Simulation summary

Crystal	Space group	System	Method	Strain energy Es [meV/atom]	Mean biaxial stress (tension positive) [GPa]
Ag3AsS4	Pmn2_1, #31	+1% biaxial strain in the (100) plane	PBEsol	1.127	0.869